Simulation summary

| Formula | Symmetry | Case | Method | Mean density of states in a window of roughly ±0.4 eV centred on E_F [states/eV per atom] |
|---|---|---|---|---|
| pentaniobium trisilicide | Fmmm | point defect Pt_Nb (11-fold site), 1 in 20 | DFT (PBEsol) | 0.441 |
| GaMoNbTi | P4mm | neutral point defect Nb_Ti, 32-atom cell | HSEsol | 0.344 |
| AgPd14Nb | P4/mmm | - | r2SCAN meta-GGA | 1.015 |
| antiperovskite SnYb3O | - | - | rev-vdW-DF2 | 0.066 |